Simulation summary

- amorphous InGaZnO4 cooled from the melt at 270 K/ps, O atom (neighbours Zn at 1.91 Å (which has 5 O), Zn at 2.03 Å (3 O), In at 2.09 Å (5 O), Zn at 2.36 Å (5 O); 2.6 Å from the defect) at interstitial H (charge -1; as H on metal; nearest metals Zn at 1.6 Å, In at 1.8 Å, Zn at 3.0 Å, Ga at 3.2 Å and In at 3.3 Å): HSE06 ΔSCF on r2SCAN geometries (remark: not checked against measurements; a learned potential made the glass; usually not the lowest form at this charge; includes a lasting rearrangement of the glass; without the cell's charged background, about 0.2 eV higher per unit of positive charge) O 1s core-level binding energy shift relative to the O average in the defect-free film -1.23 eV
- gaseous SiH3(NCO)⁻, doublet, anion of: (isocyanato)silane: ωB97X-D3(BJ) (remark: the ion is at best metastable) zero-point vibrational energy 0.972 eV, highest harmonic frequency 2157 1/cm
- Hf(NH3)Br4 adsorbate on the Hf/N-terminated HfN(100) facet: RPBE//rev-vdW-DF2 (remark: the same calculation in rev-vdW-DF2 missed its lab check; the program warned about an electronic state) formation energy relative to Hf(s), HBr(g), NH3(g) and H2(g) -8.83 eV
- amorphous Al2O3 with 7.2 OH per nm², reaction [C2H3O2]* + MoOCl4 → Cl* + [C2H3O2]MoOCl3* at a full inhibitor layer of acetic acid (bound by AcOH + OH* → C2H3O2* + H2O; 5.4 per nm²), 1.11 nm² cell: rev-vdW-DF2//r2SCAN+rVV10 (remark: not checked against measurements; one patch of a glass that a learned potential made; other bonds change too; the reference layer relaxed to a lower form; the slab has a lower form) reaction energy from the separated reactants to the adsorbed products 0.62 eV
- clean Mo(110), reaction AlEt3 → AlEt2* + Et* (AlEt3 = triethylaluminium) at a full inhibitor layer of aniline (bound by aniline → C6H6N* + ½ H2; 2.6 per nm²), less one molecule per cell,, surface cell area 1.54 nm²: rev-vdW-DF2//r2SCAN+rVV10 (remark: not checked against measurements) reaction energy from the separated reactants to the adsorbed products -1.77 eV
- wurtzite AlN with Lu on 16.7% of the cation sites, (0001) film at +2% biaxial strain, one quasi-random Al40Lu8N48 cell: HSE06 on r2SCAN+rVV10 geometries (remark: this method missed its lab check) calculated band-gap energy (counting any defect levels) 4.57 eV
- amorphous SiO2 with 4.1 OH groups/nm², O atom (in a molecule with no bond to the surface; bonded to C; accepting 2 H bonds from O) of intact adsorbed HCOOH, areal coverage of 0.69 per square nanometer: PBEsol ΔSCF on r2SCAN+rVV10 geometries (remark: not checked against measurements; one small patch, and a learned potential made the glass; the surface is metastable, as it has a lower form) O 1s core-electron binding energy shift (ΔCEBE) relative to O bound to C in an isolated HCOOH molecule -0.13 eV
- La-doped wurtzite Al0.75Sc0.25N with La on 16.7% of cation sites, (0001) film, -1% epitaxial strain, one Al28Sc12La8N48 SQS supercell, single-domain state: r2SCAN (remark: not checked against measurements) piezoelectric stress constant e33 1.68 C/m2, piezoelectric stress constant e31 -0.69 C/m2, piezoelectric stress constant e15 -0.61 C/m2, e31,f -1.52 C/m2
- c-elemental silicon, indium-zinc pair (In_{Si}–Zn_{Si}), charge 0, spin 1/2, about Cs symmetry, nucleus: Si with 4 Si at 2.36 to 2.37 Å, 3.82 Å from the atom with the most spin, mean of 2 alike: DD-PBE0 on HSE06 geometries (remark: the cell is far too small for this state; the isotropic part lacks core polarization) Si-29 contact hyperfine constant -4.08 MHz, ²⁹Si anisotropic hyperfine parameter b (with A∥ = a + 2b) -2.37 MHz
- monoclinic hafnium(IV) oxide (space group P2_1/c, monoclinic), selenium substitutional on oxygen (Se_{O}), O site, CN = 3 (Hf), d_avg = 2.08 Å, M = 0 μB (q = +4), 1 μB (q = +3), metastable at q = +4: HISS (remark: it has rearranged away from the named sites; one charge is never the lowest (negative U); such barriers missed their lab check, and real ones can be far lower) classical electron trapping barrier from configuration-coordinate potential energy curves, defect charge +4 before capture 2.04 eV, Marcus barrier for electron capture in charge state +4 0.52 eV
- CdTe (cadmium(II) telluride) (space group F-43m, cubic), ISF lying in the (111) plane, ε_⊥ = +3% (tension positive), energies as enthalpies at the resulting constant normal stress, period 43 Å: r2SCAN (remark: not checked against measurements; a shift away from the gap comes only from the repetition) calculated decrease in band gap -0.004 eV, valence-band offset relative to the perfect crystal (positive when the edge is higher) 0.003 eV, conduction band minimum relative to that of the pristine bulk 0.007 eV
- wurtzite gallium mononitride (space group P6_3mc, hexagonal), beryllium-oxygen pair (Be_{Ga}–O_{N}), charge 0, C3v symmetry, local vibrational mode: the 4th highest of 4, shared by the defect's Be and O, in a phonon gap: r2SCAN (remark: its lab check passed, but had no case like this) harmonic wavenumber 441 1/cm, ω_harm (¹⁶O→¹⁸O at defect O) 436 1/cm
- amorphous Ga-Zn-O with Ga:Zn = 1:1, Zn atom (neighbours O at 1.99, 2.00, 2.02, 2.26 and 2.35 Å; nearest metal Ga at 2.87 Å; 4.2 Å from the defect) at an O vacancy (charge +1; the missing O was bonded to 1 Ga and 2 Zn; nearest metals Ga at 1.5 Å, Zn at 2.1 Å, Zn at 2.2 Å, Ga at 2.9 Å and Ga at 3.2 Å): r2SCAN (remark: not checked against measurements; a learned potential made the glass; the isotropic part lacks core polarization; this form is never the stable one in HSE06) isotropic ⁶⁷Zn hyperfine coupling constant 11.3 MHz, ⁶⁷Zn hyperfine tensor eigenvalue closest to zero 10.7 MHz, intermediate-magnitude principal component of the zinc-67 hyperfine interaction 11.1 MHz, ⁶⁷Zn hyperfine tensor eigenvalue of greatest magnitude 12.2 MHz
- stack of monoclinic ZrO2(010) between TiN(001) electrodes with 5.5 more O per nm², int. 1: PBEsol (remark: one small model of the interface; the same calculation in HSE06 failed its lab check) n-type Schottky barrier height (metal Fermi level to oxide CBM) 1.18 eV
- single Ru adatom on Ti-substituted W(110) (Ti in 1/4 of the top layer): r2SCAN+rVV10 (remark: not checked against measurements; the added element's arrangement is assumed) hopping diffusion barrier E_hop along the lowest-barrier direction 1.126 eV
- O(ads) on bare Ag(111), atomic adsorption, surface concentration 0.87E14 cm-2: r2SCAN+rVV10 surface preparation energy (distortion to the adsorption geometry) 0.12 eV, interaction energy between the distorted adsorbate and distorted surface -3.59 eV, adsorption energy contribution from nonlocal vdW correlation -0.11 eV, ΔE_ZPE on adsorption 0.06 eV, maximum harmonic frequency of the adsorbate 374 1/cm
- bare TiN(100), surface Ti atom (bonded to 5 N, and to N of the adsorbate; 0.1 Å above the adsorbate-free surface's top heavy atom) beside intact adsorbed pyridine, coverage 0.86 per nm²: r2SCAN ΔSCF on r2SCAN+rVV10 geometries (remark: its lab check passed, but had no case like this) Ti 2p3/2 relative binding energy (substrate line set to zero) 0.40 eV, initial-state Ti 2p3/2 chemical shift referenced to the substrate signal 0.43 eV, Ti 2p3/2 core-level shift from the substrate line (final-state part only) -0.03 eV
- gaseous [CuI]2, name: copper monoiodide dimer: ωB97X-D3(BJ) harmonic frequency ω_1 (of 6 modes, lowest first) 60 1/cm, harmonic frequency ω_2 (of 6 modes, lowest first) 124 1/cm, harmonic frequency ω_3 (of 6 modes, lowest first) 126 1/cm, harmonic frequency ω_4 (of 6 modes, lowest first) 189 1/cm, harmonic frequency ω_5 (of 6 modes, lowest first) 232 1/cm, harmonic frequency ω_6 (of 6 modes, lowest first) 241 1/cm
- initially bare wurtzite ZnO(10-10), after replacing 0.7 O per nm² by 2 F each, 1.34 nm² cell: r2SCAN+rVV10 (remark: from a provisional projection) mean F-Zn ICOHP for added F bonded to 3 Zn -1.18 eV, avg. F-Zn bond order from ICOBI, added F on 3 Zn 0.12
- the gas-phase dissociative ionization e⁻ + ZnHCl → ZnH + Cl⁺ + 2 e⁻: ωB97M-V//ωB97X-D3(BJ) (remark: not checked against measurements) thermodynamic energy threshold E_thr at 0 K 17.63 eV
- gas-phase silylation reaction TiI4 + Si2Cl6 → Ti(SiCl3)I3 + SiCl3I: PBE0-D3(BJ)//ωB97X-D3(BJ) (remark: not checked against measurements) H(products) − H(reactants) at 298 K 77.3 kJ mol⁻¹
- clean Ru(0001), reaction Ru(tmm)(CO)3 → Ru(tmm)(CO)2* + CO* (Ru(tmm)(CO)3 = tricarbonyl(trimethylenemethane)ruthenium) at a full inhibitor layer of 1,3-dimethylimidazol-2-ylidene (bound by IMe → C5H7N2* + ½ H2; 3.8 per nm²), surface cell area 1.57 nm²: optB88-vdW//r2SCAN+rVV10 (remark: not checked against measurements; from a constrained structure, not a true saddle) apparent activation energy relative to the separated reactants 3.77 eV, activation barrier from the adsorbed state 4.41 eV, increase in TS energy caused by the inhibitor, relative to the uninhibited surface, each at its best site 6.91 eV
- wurtzite GaN with Zn on 8.33% of the cation sites and O on 8.33% of the anion sites, stress-free, one quasi-random Ga44Zn4N44O4 cell, lowest unconstrained path found for polarization reversal in 48 formula units: PBEsol (remark: not checked against measurements) polarization switching barrier 106.1 meV per formula unit
- aq. reaction producing HBr + Si(OOH)(SiH3)3 from H2O2 + SiBr(SiH3)3, 1 mol dm⁻³ in pure water, undissociated forms, no explicit solvent: LC-ωPBE-D3(BJ)/SMD//B3LYP-D4 (remark: checked against only a few measurements) ΔG at 25 °C 46.0 kJ mol⁻¹
- NbN (space group Fm-3m), in tension along [110], other stresses relaxed: r2SCAN (remark: in r2SCAN the structure is unstable, or nearly so, even before it's strained) lateral strain normal to both the tensile axis and [001] at 1% elongation -0.7 %, lateral strain normal to both the tensile axis and [001] at 2.5% elongation -1.6 %, lateral strain normal to both the tensile axis and [001] at 5% elongation -3.1 %, lateral strain normal to both the tensile axis and [001] at 6.2% elongation -3.8 %, lateral strain normal to both the tensile axis and [001] at 6.6% elongation -4.1 %, lateral strain normal to both the tensile axis and [001] at 6.9% elongation -4.3 %
- H2F3⁻-mediated Si–O bond scission in the SiO2 model cluster SiF3-OSiH3 in water, 3 additional explicit H₂O, etchant at 1 mol L⁻¹, associative reaction path: ωB97M-V/SMD//B3LYP-D4 (remark: this method missed its lab check) gas-phase electronic energy component of the Gibbs free energy of activation at 25 °C 61.2 kJ mol⁻¹, solvation contribution to the Gibbs free energy of activation (implicit solvent, 25 °C) -42.3 kJ mol⁻¹, zero-point energy contribution to the Gibbs free energy of activation at 25 °C 0.5 kJ mol⁻¹, thermal enthalpy contribution to the Gibbs free energy of activation at 25 °C -2.3 kJ mol⁻¹, activation entropy term −TΔS‡ at 25 °C 7.5 kJ mol⁻¹
- loss of one H atom from adsorbed CH3CHC to the Al/Sc-terminated Al3Sc(111) surface, leaving CH2CHC* and H*: rev-vdW-DF2 C-H bond length in the transition state (breaking bond) 1.62 angstrom, TS imaginary mode frequency with a frozen slab (absolute value) 872 1/cm, net charge on the adsorbate at the saddle point (Bader partitioning) -2.22 e, zero-point energy correction to the forward activation energy -0.15 eV
- rutile (001) TiO2/HfO2 SL, single-domain C2/m phase at 0 K, repeating sequence of 5 and 1 cation layers, strain clamped at the stress-free state, undistorted rutile axes with a ≤ b: PBEsol (remark: the same calculation in r2SCAN+rVV10 missed its lab check; the rutile cell can't hold a distortion that may lower it; a very soft mode makes the permittivity uncertain normal to the layers; undoped rutile TiO2 comes out much too soft) ⟨ε_s⟩ 451, cross-plane static dielectric constant κ 910, a-axis static dielectric constant 220, total (electronic + ionic) dielectric constant along b 220, static dielectric tensor component ε_cc 910
- the gas-phase dissociation AlCl(OSiMe3) → Al(OSiMe3) + Cl: ωB97M-V//ωB97X-D3(BJ) (remark: not checked against measurements) BDE at 0 K 2.83 eV
- ZrO2 (zirconium(IV) oxide) (space group Pca2_1, orthorhombic), arsenic substitutional on oxygen (As_{O}), substitutional site 4a, first coordination shell 3 × Zr and 1 × O, average site-to-neighbour distance 2.23 Å: DD-RSH-CAM shortest As–O bond length, q = +5 1.77 angstrom, As dopant offset from the lattice site at q = +5 1.62 angstrom, shortest As–O bond length, q = +3 1.82 angstrom, As dopant offset from the lattice site at q = +3 1.28 angstrom, shortest As–O bond length, q = +1 1.87 angstrom, As dopant offset from the lattice site at q = +1 0.76 angstrom
- N dopant at the O site of amorphous In-Ga-O with cation ratio In:Ga = 2:1, at the oxygen site with four indium nearest neighbours at 2.14, 2.16, 2.20 and 2.38 Å prior to defect formation: HISS (remark: a learned potential made the glass; not checked against measurements, and a related check on crystals missed; one site in one model) (+/-) charge transition level below the CBM 1.02 eV, (+/-) charge transition level above the VBM 2.36 eV
- SiCl3N(CH3)2 dissociation into N(CH3)2 and SiCl3 on the Si-terminated (011) surface of PtSi (lattice axes b < a < c): RPBE//rev-vdW-DF2 (remark: the reactant is unbound in this method, so this means little) E_a from the adsorbed reactant 0.80 eV